Calculated properties

Formula	Functional	Partial charge on the product's rhodium atom (Hirshfeld scheme) [e]
gas-phase oxidative addition Rh(EtCp)(CO) + SiH2Cl2 → Rh(SiH2Cl)(EtCp)Cl(CO)	ωB97X-D3(BJ)	0.28